Calculated properties

PBEsol run on tetragonal Ca₂Pt₄AgGa₃ (P-4m2), Caᵢ[0] center, 40-atom cell, from the pure elements finished: formation energy = 1.05 eV
MACE-MPA-0 (machine-learned potential) run on monoclinic Ga₆P₃As₂Sb (Pm), V_As[0] center (site 2 of 2), 24-atom cell, from the pure elements finished: formation energy = 2.43 eV
TM run on monoclinic FrAgF₅ (C2/m), Cuᵢ[0] center, 28-atom cell, from the pure elements (remark: doubtful: it includes the strain energy of another functional's geometry) finished: formation energy = -1.49 eV
PET-MAD-S 1.6 (machine-learned potential) run on monoclinic Y₅S₆ (C2/m), V_Y[0] center (site 2 of 3), 33-atom cell, S-rich finished: formation energy = -3.05 eV
PET-OMat-S (machine-learned potential) run on triclinic Sc₃Pt₇Si₄ (P-1), V_Pt[0] center (next to 5 Pt, 4 Sc and 3 Si), 28-atom cell, from the pure elements finished: formation energy = 1.95 eV
SevenNet-l3i5 (machine-learned potential) run on tetragonal Co₂NiCuAl₄ (P4/mmm), Hᵢ[0] center, 32-atom cell, from the pure elements finished: formation energy = 0.22 eV
rVV10 run on monoclinic LiH₃O₂ (C2/m), V_H[0] center (site 1 of 2), 48-atom cell, from the pure elements finished: formation energy = 2.89 eV
LDA run on tetragonal ZrNi₅Si (P4/mmm), Siᵢ[0] center, 28-atom cell, from the pure elements (remark: doubtful: it includes the strain energy of another functional's geometry) finished: formation energy = -1.04 eV
SevenNet-0 (machine-learned potential) run on orthorhombic Sr₂CdO₃ (Immm), Cd_Sr[0] center, 30-atom cell, from the pure elements finished: formation energy = 3.50 eV
PBEsol run on orthorhombic Sr₃InO (Pmma), V_O[0] center, 30-atom cell, from the pure elements finished: formation energy = 5.40 eV
HSE06 run on LaAg6Al6 (C2/m), neutral Al vacancy (site 2 of 2), 26-atom cell, from the pure elements (remark: doubtful: it includes the strain energy of another functional's geometry) finished: formation energy = 0.75 eV
mBEEF run on trigonal ordered Cd₀.₅Zn₀.₅S₀.₁₂₅Se₀.₈₇₅ (P3m1), Fᵢ[0] center, 48-atom cell, from the pure elements (remark: doubtful: it includes the strain energy of another functional's geometry) finished: formation energy = -1.50 eV
r2SCAN+D3(BJ)-ATM run on monoclinic ordered In₀.₆₂₅Ga₀.₃₇₅As (Pm), V_Ga[0] center (site 1 of 3), 32-atom cell, from the pure elements (remark: doubtful) finished: formation energy = 3.57 eV
PET-OMAD-S (machine-learned potential) run on tetragonal CuGaSnSe₄ (I-4), V_Se[0] center, 35-atom cell, from the pure elements finished: formation energy = 1.63 eV
PBEsol run on Y4Ag (I4/m), neutral Ag vacancy, 25-atom cell, Ag-rich finished: formation energy = 1.36 eV
N12 run on Ga4N3P (Pmn21), neutral Ga vacancy (site 3 of 3), 32-atom cell, from the pure elements (remark: doubtful: it includes the strain energy of another functional's geometry) finished: formation energy = 5.66 eV
SCAN+rVV10 run on monoclinic Ta₄Nb₃VC₈ (P2/m), Oᵢ[0] center, 32-atom cell, from the pure elements (remark: doubtful: it includes the strain energy of another functional's geometry) finished: formation energy = 1.68 eV
r2SCAN+rVV10 run on tetragonal SrNi₂Si₂ (I4/mmm), Si_Ni[0] center, 25-atom cell, from the pure elements finished: formation energy = 0.60 eV
r2SCAN-L run on tetragonal Pd₂AuIn (P4/mmm), Hᵢ[0] center, 32-atom cell, from the pure elements (remark: doubtful: it includes the strain energy of another functional's geometry) finished: formation energy = 0.40 eV
HSE06 run on Hf3Co4Ge2Si2 (Immm), neutral Ge vacancy, 33-atom cell, from the pure elements (remark: doubtful: it includes the strain energy of another functional's geometry) finished: formation energy = 3.17 eV
optPBE-vdW run on monoclinic Ga₆AlP₅As₂ (Cm), V_As[0] center (site 2 of 2), 42-atom cell, from the pure elements (remark: doubtful: it includes the strain energy of another functional's geometry) finished: formation energy = 2.92 eV
r2SCAN run on tetragonal Fe₇Ir (I4/mmm), V_Fe[0] center (site 2 of 3), 32-atom cell, Ir-rich finished: formation energy = 2.10 eV
SCAN+rVV10 run on triclinic H₈CdC₄N₆S₄ (P-1), Sᵢ[0] center, 46-atom cell, from the pure elements (remark: doubtful: it includes the strain energy of another functional's geometry) finished: formation energy = 1.28 eV
r2SCAN+SOC run on CaYPd6 (P-6m2), neutral H interstitial, 24-atom cell, from the pure elements finished: formation energy = -0.61 eV